Relaxed structures from a DFT study of Pt(CH2CHCH2)2 adsorbed on Si-terminated PtSi(011) (axes b < a < c) precovered with 5.7 Cl per nm²

They can include metastable forms and reference structures, such as a clean host or a free molecule. Learned potentials proposed many of the starting structures, and made any amorphous part.

A slab (C6Cl9H10Pt49Si48), relaxed in rev-vdW-DF2 with the first 48 atoms held:
122
Lattice="13.2958 0 0 -5.9615 11.8844 0 0 0 27.5" pbc="T T F"
Si 6.135 1.099 6
Si 12.101 1.52 6
Si 1.321 4.07 6
Si 7.286 4.491 6
Si -3.494 7.041 6
Si 2.472 7.462 6
Si 4.988 10.012 6
Si -2.342 10.433 6
Pt 3.877 0.831 6.859
Pt 8.06 2.352 6.859
Pt -0.938 3.802 6.859
Pt 3.245 5.323 6.859
Pt 7.544 6.773 6.859
Pt -1.569 8.294 6.859
Pt 2.729 9.744 6.859
Pt 6.912 11.265 6.859
Pt 10.164 0.376 7.21
Pt 1.167 1.826 7.21
Pt 5.35 3.347 7.21
Pt 9.648 4.797 7.21
Pt 0.535 6.318 7.21
Pt 4.834 7.768 7.21
Pt -4.279 9.289 7.21
Pt 0.019 10.739 7.21
Si 7.906 0.108 8.069
Si 10.422 2.658 8.069
Si 3.091 3.079 8.069
Si 5.607 5.629 8.069
Si -1.723 6.051 8.069
Si 0.793 8.601 8.069
Si 6.758 9.022 8.069
Si -4.021 11.572 8.069
Si 4.608 0.151 9.099
Si 7.124 2.701 9.099
Si -0.206 3.122 9.099
Si 2.31 5.672 9.099
Si 8.275 6.093 9.099
Si -2.505 8.643 9.099
Si 3.461 9.065 9.099
Si 5.977 11.615 9.099
Pt 0.567 0.984 9.958
Pt 4.866 2.433 9.958
Pt 9.049 3.955 9.958
Pt 0.051 5.405 9.958
Pt 4.234 6.926 9.958
Pt 8.533 8.376 9.958
Pt -0.58 9.897 9.958
Pt 3.719 11.347 9.958
Pt 6.933 0.466 10.245
Pt 2.138 3.423 10.248
Pt 6.331 4.92 10.245
Pt 11.158 1.974 10.27
Pt -2.693 6.408 10.258
Pt 1.554 7.896 10.253
Pt 5.815 9.377 10.281
Pt -3.271 10.854 10.262
Si 2.889 1.267 11.105
Si 8.898 1.663 11.14
Si -1.97 4.276 11.117
Si 6.532 7.215 11.107
Si -0.686 7.583 11.059
Si 1.724 10.212 11.053
Si 7.808 10.554 11.112
Si 4.088 4.624 11.166
Si 4.416 10.534 12.245
Si -0.41 1.204 12.253
Si 5.544 1.635 12.277
Si 8.065 4.208 12.258
Si 0.77 4.603 12.255
Si 3.241 7.173 12.283
Si 9.209 7.623 12.282
Si -1.588 10.156 12.271
Pt 10.558 0.955 13.005
Pt 1.581 2.374 13.011
Pt 5.686 3.966 13.016
Pt 10.118 5.351 13.048
Pt 0.883 6.932 13.023
Pt 0.444 11.332 12.996
Pt -1.782 7.871 13.137
Pt 5.213 8.37 13.076
Pt 2.451 9.346 13.147
Pt -3.915 9.908 13.101
Pt 3.618 0.428 13.212
Pt -1.14 3.384 13.17
Pt 7.279 6.408 13.209
Pt 6.699 10.854 13.176
Pt 7.919 1.968 13.321
Pt 3.033 4.924 13.328
Si 3.813 2.701 14.132
Si -0.967 5.705 14.118
Si 5.009 6.162 14.144
Si 7.436 8.743 14.136
Si 0.183 9.101 14.05
Si 2.735 11.615 14.072
Si 9.957 3.063 14.179
Si 1.27 0.225 14.326
Cl 8.442 5.718 15.335
Cl 6.924 2.46 15.52
Cl 2.002 5.001 15.562
Pt -3.057 10.991 15.612
H 5.216 0.646 15.938
H -3.431 8.139 15.893
Cl 0.119 0.912 15.981
C 3.754 2.307 15.977
C 7.759 8.8 15.992
Cl -0.179 9.336 16.091
Cl 3.017 11.329 16.096
Cl 10.149 2.981 16.224
Cl -1.129 5.819 16.174
Cl 5.005 6.318 16.203
C 4.214 0.909 16.283
H 2.706 2.46 16.281
C -4.08 8.918 16.305
H 7.191 9.664 16.379
H 4.367 3.033 16.537
H 7.353 7.884 16.453
C 3.691 0.189 17.361
C -3.598 9.683 17.356
H -2.64 9.42 17.807
H 2.86 0.605 17.939
H -1.626 11.371 17.892
H -4.292 10.245 17.985

A slab (C6Cl9H10Pt49Si48), relaxed in rev-vdW-DF2 with the first 48 atoms held:
122
Lattice="13.2958 0 0 -5.9615 11.8844 0 0 0 27.5" pbc="T T F"
Si 6.135 1.099 6
Si 12.101 1.52 6
Si 1.321 4.07 6
Si 7.286 4.491 6
Si -3.494 7.041 6
Si 2.472 7.462 6
Si 4.988 10.012 6
Si -2.342 10.433 6
Pt 3.877 0.831 6.859
Pt 8.06 2.352 6.859
Pt -0.938 3.802 6.859
Pt 3.245 5.323 6.859
Pt 7.544 6.773 6.859
Pt -1.569 8.294 6.859
Pt 2.729 9.744 6.859
Pt 6.912 11.265 6.859
Pt 10.164 0.376 7.21
Pt 1.167 1.826 7.21
Pt 5.35 3.347 7.21
Pt 9.648 4.797 7.21
Pt 0.535 6.318 7.21
Pt 4.834 7.768 7.21
Pt -4.279 9.289 7.21
Pt 0.019 10.739 7.21
Si 7.906 0.108 8.069
Si 10.422 2.658 8.069
Si 3.091 3.079 8.069
Si 5.607 5.629 8.069
Si -1.723 6.051 8.069
Si 0.793 8.601 8.069
Si 6.758 9.022 8.069
Si -4.021 11.572 8.069
Si 4.608 0.151 9.099
Si 7.124 2.701 9.099
Si -0.206 3.122 9.099
Si 2.31 5.672 9.099
Si 8.275 6.093 9.099
Si -2.505 8.643 9.099
Si 3.461 9.065 9.099
Si 5.977 11.615 9.099
Pt 0.567 0.984 9.958
Pt 4.866 2.433 9.958
Pt 9.049 3.955 9.958
Pt 0.051 5.405 9.958
Pt 4.234 6.926 9.958
Pt 8.533 8.376 9.958
Pt -0.58 9.897 9.958
Pt 3.719 11.347 9.958
Pt 6.928 0.468 10.248
Pt 11.155 1.959 10.259
Pt 2.133 3.453 10.259
Pt 6.373 4.956 10.284
Pt -2.702 6.405 10.277
Pt 1.538 7.897 10.255
Pt 5.828 9.354 10.286
Pt -3.261 10.875 10.286
Si 2.868 1.306 11.073
Si 8.888 1.67 11.149
Si -1.966 4.264 11.069
Si 4.112 4.649 11.113
Si -0.707 7.592 11.061
Si 1.72 10.213 11.052
Si 7.792 10.541 11.084
Si 6.564 7.216 11.243
Si 3.182 7.136 12.219
Si 4.414 10.512 12.226
Si -0.419 1.209 12.261
Si 5.57 1.605 12.287
Si 8.027 4.232 12.331
Si 0.752 4.612 12.269
Si 9.152 7.507 12.257
Si -1.584 10.113 12.273
Pt 5.67 3.904 12.934
Pt 10.552 0.936 13.017
Pt 1.575 2.414 13.006
Pt 0.863 6.921 13.019
Pt 5.13 8.259 12.957
Pt 0.432 11.303 13.021
Pt 3.601 0.389 13.137
Pt -1.18 3.381 13.12
Pt 10.043 5.339 13.09
Pt 2.432 9.333 13.137
Pt -3.937 9.831 13.055
Pt 3.024 4.927 13.233
Pt -1.799 7.839 13.154
Pt 6.734 10.849 13.153
Pt 7.927 1.939 13.334
Pt 7.261 6.415 13.469
Si 1.355 0.161 14.07
Si 3.798 2.715 14.063
Si -0.98 5.689 14.089
Si 0.158 9.072 14.082
Si 2.731 11.586 14.072
Si 9.941 3.103 14.156
Si 4.651 6.418 14.473
Si 8.05 8.463 14.525
Pt 6.017 4.936 15.533
Cl 6.467 9.54 15.57
Cl 7.09 2.467 15.66
C 3.846 2.477 15.951
Cl 3.485 7.336 16
Cl 0.978 0.415 16.104
Cl -0.531 5.5 16.102
Cl -3.893 8.207 16.114
Cl -0.201 9.291 16.106
Cl 3.074 11.289 16.088
H 4.597 1.732 16.24
H 2.837 2.089 16.172
Cl 10.196 3.115 16.209
H 3.224 4.514 16.48
H 7.035 7.181 16.474
C 4.024 3.779 16.622
H 8.821 5.493 16.847
C 6.79 6.266 17.008
C 5.028 4.074 17.509
C 7.96 5.556 17.518
H 6.012 6.482 17.748
H 5.737 3.306 17.825
H 4.924 4.946 18.149
C 8.046 4.995 18.739
H 8.956 4.489 19.064
H 7.221 5.044 19.453

A slab (C6Cl9H10Pt49Si48), relaxed in rev-vdW-DF2 with the first 48 atoms held:
122
Lattice="13.2958 0 0 -5.9615 11.8844 0 0 0 27.5" pbc="T T F"
Si 6.135 1.099 6
Si 12.101 1.52 6
Si 1.321 4.07 6
Si 7.286 4.491 6
Si -3.494 7.041 6
Si 2.472 7.462 6
Si 4.988 10.012 6
Si -2.342 10.433 6
Pt 3.877 0.831 6.859
Pt 8.06 2.352 6.859
Pt -0.938 3.802 6.859
Pt 3.245 5.323 6.859
Pt 7.544 6.773 6.859
Pt -1.569 8.294 6.859
Pt 2.729 9.744 6.859
Pt 6.912 11.265 6.859
Pt 10.164 0.376 7.21
Pt 1.167 1.826 7.21
Pt 5.35 3.347 7.21
Pt 9.648 4.797 7.21
Pt 0.535 6.318 7.21
Pt 4.834 7.768 7.21
Pt -4.279 9.289 7.21
Pt 0.019 10.739 7.21
Si 7.906 0.108 8.069
Si 10.422 2.658 8.069
Si 3.091 3.079 8.069
Si 5.607 5.629 8.069
Si -1.723 6.051 8.069
Si 0.793 8.601 8.069
Si 6.758 9.022 8.069
Si -4.021 11.572 8.069
Si 4.608 0.151 9.099
Si 7.124 2.701 9.099
Si -0.206 3.122 9.099
Si 2.31 5.672 9.099
Si 8.275 6.093 9.099
Si -2.505 8.643 9.099
Si 3.461 9.065 9.099
Si 5.977 11.615 9.099
Pt 0.567 0.984 9.958
Pt 4.866 2.433 9.958
Pt 9.049 3.955 9.958
Pt 0.051 5.405 9.958
Pt 4.234 6.926 9.958
Pt 8.533 8.376 9.958
Pt -0.58 9.897 9.958
Pt 3.719 11.347 9.958
Pt 6.942 0.445 10.246
Pt 6.351 4.916 10.236
Pt 1.544 7.896 10.239
Pt 11.156 1.972 10.266
Pt 2.144 3.435 10.273
Pt -2.703 6.414 10.252
Pt 5.81 9.38 10.272
Pt -3.275 10.863 10.274
Si -0.711 7.603 11.042
Si 2.869 1.278 11.118
Si 8.891 1.658 11.126
Si -1.986 4.283 11.094
Si 4.124 4.616 11.116
Si 6.523 7.224 11.113
Si 1.748 10.189 11.134
Si 7.805 10.553 11.117
Si -0.421 1.212 12.247
Si 5.497 1.654 12.28
Si 8.058 4.241 12.258
Si 0.743 4.601 12.256
Si 3.21 7.177 12.259
Si 9.188 7.647 12.297
Si -1.629 10.189 12.261
Si 4.39 10.551 12.269
Pt 10.528 0.972 13.008
Pt 5.66 3.999 13.009
Pt 0.854 6.943 12.97
Pt 0.405 11.358 13
Pt 1.53 2.401 13.065
Pt -1.182 3.387 13.136
Pt 10.101 5.369 13.068
Pt -1.803 7.883 13.136
Pt 5.192 8.367 13.051
Pt -3.937 9.936 13.126
Pt 3.58 0.471 13.238
Pt 2.991 4.909 13.206
Pt 7.256 6.431 13.226
Pt 6.672 10.865 13.167
Pt 7.878 1.993 13.275
Pt 2.44 9.378 13.305
Si 0.097 9.145 14.038
Si -0.957 5.71 14.061
Si 4.933 6.138 14.127
Si 7.404 8.766 14.142
Si 2.689 11.688 14.128
Si 3.726 2.759 14.157
Si 9.917 3.092 14.151
Si 1.205 0.267 14.354
Cl 6.816 2.638 15.42
Cl 8.397 5.805 15.369
Cl 2.885 8.407 15.533
Pt -3.116 11.065 15.638
H -3.502 8.222 15.949
H 5.157 0.741 15.986
Cl 0.006 0.914 15.997
C 3.704 2.399 16.012
C 7.681 8.863 16.004
Cl -0.574 5.538 16.083
Cl -0.357 9.356 16.063
Cl 10.09 3.083 16.199
Cl 4.978 5.945 16.19
Cl 2.88 11.68 16.172
C 4.153 1.001 16.33
H 2.66 2.57 16.333
C -4.165 8.999 16.343
H 7.098 9.731 16.36
H 4.345 3.121 16.546
H 7.272 7.955 16.477
C 3.621 0.27 17.395
C -3.707 9.782 17.391
H -2.76 9.528 17.869
H -1.697 11.447 17.92
H 2.787 0.677 17.972
H -4.416 10.354 17.994

A slab (C6Cl9H10Pt49Si48), relaxed in rev-vdW-DF2 with the first 48 atoms held:
122
Lattice="13.2958 0 0 -5.9615 11.8844 0 0 0 27.5" pbc="T T F"
Si 6.135 1.099 6
Si 12.101 1.52 6
Si 1.321 4.07 6
Si 7.286 4.491 6
Si -3.494 7.041 6
Si 2.472 7.462 6
Si 4.988 10.012 6
Si -2.342 10.433 6
Pt 3.877 0.831 6.859
Pt 8.06 2.352 6.859
Pt -0.938 3.802 6.859
Pt 3.245 5.323 6.859
Pt 7.544 6.773 6.859
Pt -1.569 8.294 6.859
Pt 2.729 9.744 6.859
Pt 6.912 11.265 6.859
Pt 10.164 0.376 7.21
Pt 1.167 1.826 7.21
Pt 5.35 3.347 7.21
Pt 9.648 4.797 7.21
Pt 0.535 6.318 7.21
Pt 4.834 7.768 7.21
Pt -4.279 9.289 7.21
Pt 0.019 10.739 7.21
Si 7.906 0.108 8.069
Si 10.422 2.658 8.069
Si 3.091 3.079 8.069
Si 5.607 5.629 8.069
Si -1.723 6.051 8.069
Si 0.793 8.601 8.069
Si 6.758 9.022 8.069
Si -4.021 11.572 8.069
Si 4.608 0.151 9.099
Si 7.124 2.701 9.099
Si -0.206 3.122 9.099
Si 2.31 5.672 9.099
Si 8.275 6.093 9.099
Si -2.505 8.643 9.099
Si 3.461 9.065 9.099
Si 5.977 11.615 9.099
Pt 0.567 0.984 9.958
Pt 4.866 2.433 9.958
Pt 9.049 3.955 9.958
Pt 0.051 5.405 9.958
Pt 4.234 6.926 9.958
Pt 8.533 8.376 9.958
Pt -0.58 9.897 9.958
Pt 3.719 11.347 9.958
Pt 6.939 0.48 10.248
Pt 11.172 1.978 10.331
Pt 2.15 3.416 10.267
Pt 6.357 4.91 10.285
Pt -2.684 6.42 10.259
Pt 1.539 7.931 10.324
Pt 5.796 9.363 10.26
Pt -3.267 10.868 10.265
Si 8.92 1.638 11.095
Si -1.946 4.286 11.125
Si 4.129 4.613 11.099
Si 6.532 7.221 11.087
Si -0.723 7.603 11.116
Si 1.712 10.243 11.132
Si 7.771 10.575 11.055
Si 2.894 1.272 11.173
Si 0.713 4.594 12.197
Si 3.199 7.185 12.242
Si 4.396 10.543 12.192
Si -0.479 1.25 12.271
Si 5.507 1.687 12.307
Si 7.94 4.197 12.281
Si 9.157 7.568 12.263
Si -1.682 10.16 12.273
Pt 9.937 5.309 12.883
Pt 0.314 11.264 12.88
Pt 1.514 2.423 13.043
Pt -4.001 9.908 13.003
Pt 10.509 0.931 13.141
Pt 7.845 1.95 13.146
Pt 2.976 4.922 13.133
Pt 0.848 6.89 13.076
Pt 5.172 8.34 13.076
Pt 6.663 10.827 13.144
Pt 5.646 3.979 13.156
Pt 7.222 6.424 13.192
Pt -1.799 7.932 13.184
Pt 2.492 9.395 13.236
Pt -1.207 3.46 13.263
Pt 3.582 0.52 13.372
Si 1.221 0.217 14.082
Si 9.816 3.138 14.078
Si 7.444 8.67 14.127
Si 0.23 9.079 14.107
Si 3.74 2.86 14.226
Si 4.742 6.268 14.305
Si -0.556 5.485 14.454
Si 3.273 11.317 14.518
Pt 6.461 5.267 15.523
Cl -2.117 6.599 15.524
Cl 7.671 0.42 15.594
Cl -1.89 11.59 15.64
Cl 3.465 6.78 15.943
H 8.859 7.907 15.992
C 7.824 8.283 15.951
Cl 0.699 0.388 16.083
H 6.445 2.481 16.145
C 3.724 3.007 16.13
Cl 9.473 3.456 16.113
Cl 4.397 10.627 16.144
Cl 0.408 4.769 16.169
Cl 0.2 9.074 16.176
H 2.761 3.501 16.334
H 3.653 1.961 16.488
H 7.792 9.236 16.511
C 6.852 7.319 16.565
H 5.837 7.714 16.676
C 6.153 3.312 16.785
C 4.834 3.683 16.849
C 7.186 6.21 17.355
H 8.239 5.941 17.487
H 6.842 3.568 17.59
H 4.535 4.435 17.588
H 6.508 5.898 18.153

A slab (C6Cl9H10Pt49Si48), relaxed in rev-vdW-DF2 with the first 48 atoms held:
122
Lattice="13.2958 0 0 -5.9615 11.8844 0 0 0 27.5" pbc="T T F"
Si 6.135 1.099 6
Si 12.101 1.52 6
Si 1.321 4.07 6
Si 7.286 4.491 6
Si -3.494 7.041 6
Si 2.472 7.462 6
Si 4.988 10.012 6
Si -2.342 10.433 6
Pt 3.877 0.831 6.859
Pt 8.06 2.352 6.859
Pt -0.938 3.802 6.859
Pt 3.245 5.323 6.859
Pt 7.544 6.773 6.859
Pt -1.569 8.294 6.859
Pt 2.729 9.744 6.859
Pt 6.912 11.265 6.859
Pt 10.164 0.376 7.21
Pt 1.167 1.826 7.21
Pt 5.35 3.347 7.21
Pt 9.648 4.797 7.21
Pt 0.535 6.318 7.21
Pt 4.834 7.768 7.21
Pt -4.279 9.289 7.21
Pt 0.019 10.739 7.21
Si 7.906 0.108 8.069
Si 10.422 2.658 8.069
Si 3.091 3.079 8.069
Si 5.607 5.629 8.069
Si -1.723 6.051 8.069
Si 0.793 8.601 8.069
Si 6.758 9.022 8.069
Si -4.021 11.572 8.069
Si 4.608 0.151 9.099
Si 7.124 2.701 9.099
Si -0.206 3.122 9.099
Si 2.31 5.672 9.099
Si 8.275 6.093 9.099
Si -2.505 8.643 9.099
Si 3.461 9.065 9.099
Si 5.977 11.615 9.099
Pt 0.567 0.984 9.958
Pt 4.866 2.433 9.958
Pt 9.049 3.955 9.958
Pt 0.051 5.405 9.958
Pt 4.234 6.926 9.958
Pt 8.533 8.376 9.958
Pt -0.58 9.897 9.958
Pt 3.719 11.347 9.958
Pt 6.938 0.467 10.261
Pt 11.184 1.976 10.294
Pt 2.125 3.431 10.26
Pt 6.362 4.93 10.275
Pt -2.673 6.412 10.253
Pt 1.545 7.901 10.311
Pt 5.788 9.386 10.265
Pt -3.264 10.867 10.268
Si 2.853 1.291 11.078
Si 8.933 1.649 11.078
Si -1.934 4.273 11.139
Si 4.116 4.62 11.07
Si 6.517 7.245 11.078
Si -0.697 7.575 11.106
Si 1.702 10.215 11.094
Si 7.781 10.567 11.08
Si 0.709 4.591 12.229
Si -0.464 1.233 12.301
Si 5.522 1.623 12.29
Si 7.973 4.167 12.265
Si 3.207 7.161 12.287
Si 9.178 7.573 12.259
Si -1.603 10.136 12.293
Si 4.38 10.559 12.288
Pt 9.945 5.317 12.883
Pt 1.535 2.392 13.048
Pt 10.511 0.988 13.09
Pt 5.665 3.939 13.064
Pt 0.87 6.86 13.145
Pt 5.194 8.348 13.067
Pt -3.956 9.88 13.054
Pt 0.398 11.306 13.053
Pt 3.564 0.419 13.171
Pt 7.824 1.89 13.158
Pt 3.013 4.875 13.157
Pt 7.212 6.373 13.172
Pt -1.786 7.886 13.156
Pt 2.434 9.34 13.183
Pt 6.677 10.821 13.174
Pt -1.204 3.45 13.296
Si 1.295 0.161 14.107
Si 3.792 2.714 14.101
Si 9.789 3.175 14.086
Si 4.951 6.109 14.113
Si 7.457 8.661 14.104
Si 0.169 9.057 14.113
Si 2.656 11.64 14.113
Si -0.486 5.422 14.534
Cl -2.053 6.491 15.577
Cl 9.19 3.46 16.049
Cl 0.935 0.371 16.134
Cl 4.155 2.475 16.126
Cl 4.538 6.304 16.129
Cl 7.823 8.399 16.126
Cl -0.169 9.359 16.131
Cl 3.025 11.404 16.134
Cl 0.605 4.731 16.175
H 11.679 1.909 16.927
C 11.558 1.88 18.015
H 5.883 11.618 18.094
H -1.679 4.04 18.189
H 2.777 2.125 18.506
C 11.708 0.636 18.69
C 11.576 3.102 18.743
Pt 0.11 1.962 19.038
C 2.185 2.078 19.424
H 1.847 4.219 19.436
H -3.858 11.798 19.375
H 11.268 0.487 19.68
H 11.123 3.16 19.737
C 1.75 0.806 19.892
C 1.603 3.276 19.927
H 1.468 0.664 20.938
H 1.312 3.355 20.977

A slab (Cl9Pt48Si48), relaxed in rev-vdW-DF2 with the first 48 atoms held:
105
Lattice="13.2958 0 0 -5.9615 11.8844 0 0 0 27.5" pbc="T T F"
Si 6.135 1.099 6
Si 12.101 1.52 6
Si 1.321 4.07 6
Si 7.286 4.491 6
Si -3.494 7.041 6
Si 2.472 7.462 6
Si 4.988 10.012 6
Si -2.342 10.433 6
Pt 3.877 0.831 6.859
Pt 8.06 2.352 6.859
Pt -0.938 3.802 6.859
Pt 3.245 5.323 6.859
Pt 7.544 6.773 6.859
Pt -1.569 8.294 6.859
Pt 2.729 9.744 6.859
Pt 6.912 11.265 6.859
Pt 10.164 0.376 7.21
Pt 1.167 1.826 7.21
Pt 5.35 3.347 7.21
Pt 9.648 4.797 7.21
Pt 0.535 6.318 7.21
Pt 4.834 7.768 7.21
Pt -4.279 9.289 7.21
Pt 0.019 10.739 7.21
Si 7.906 0.108 8.069
Si 10.422 2.658 8.069
Si 3.091 3.079 8.069
Si 5.607 5.629 8.069
Si -1.723 6.051 8.069
Si 0.793 8.601 8.069
Si 6.758 9.022 8.069
Si -4.021 11.572 8.069
Si 4.608 0.151 9.099
Si 7.124 2.701 9.099
Si -0.206 3.122 9.099
Si 2.31 5.672 9.099
Si 8.275 6.093 9.099
Si -2.505 8.643 9.099
Si 3.461 9.065 9.099
Si 5.977 11.615 9.099
Pt 0.567 0.984 9.958
Pt 4.866 2.433 9.958
Pt 9.049 3.955 9.958
Pt 0.051 5.405 9.958
Pt 4.234 6.926 9.958
Pt 8.533 8.376 9.958
Pt -0.58 9.897 9.958
Pt 3.719 11.347 9.958
Pt 6.94 0.459 10.259
Pt 11.177 1.957 10.276
Pt 2.14 3.44 10.258
Pt 6.359 4.93 10.308
Pt -2.694 6.415 10.264
Pt 1.55 7.896 10.27
Pt 5.791 9.382 10.263
Pt -3.26 10.889 10.29
Si 2.877 1.302 11.135
Si 8.932 1.647 11.07
Si -1.964 4.273 11.077
Si 4.117 4.605 11.107
Si 6.516 7.244 11.093
Si -0.7 7.595 11.079
Si 1.707 10.204 11.081
Si 7.786 10.562 11.081
Si 5.528 1.62 12.225
Si -0.507 1.19 12.27
Si 8.024 4.188 12.285
Si 0.699 4.599 12.258
Si 3.21 7.167 12.292
Si 9.195 7.584 12.287
Si -1.61 10.143 12.298
Si 4.375 10.534 12.293
Pt 1.462 2.336 12.894
Pt 0.388 11.303 13.045
Pt 10.48 0.962 13.07
Pt 5.684 3.891 13.136
Pt 10.013 5.373 13.063
Pt 0.857 6.907 13.057
Pt 5.212 8.333 13.053
Pt -3.932 9.898 13.08
Pt 7.83 1.9 13.154
Pt -1.267 3.397 13.169
Pt 3.029 4.919 13.158
Pt 7.249 6.366 13.178
Pt -1.804 7.846 13.171
Pt 2.414 9.333 13.176
Pt 6.681 10.804 13.166
Pt 3.614 0.478 13.283
Si 1.323 0.19 14.101
Si 9.768 3.135 14.112
Si -1.022 5.685 14.103
Si 4.987 6.087 14.115
Si 7.472 8.665 14.113
Si 0.143 9.076 14.112
Si 2.64 11.626 14.112
Si 4.326 2.453 14.524
Cl 2.753 3.529 15.549
Cl 0.823 0.429 16.092
Cl 9.354 3.335 16.123
Cl -0.654 5.411 16.119
Cl 4.659 6.373 16.134
Cl 7.841 8.406 16.127
Cl -0.255 9.278 16.127
Cl 2.953 11.391 16.137
Cl 5.424 1.789 16.163
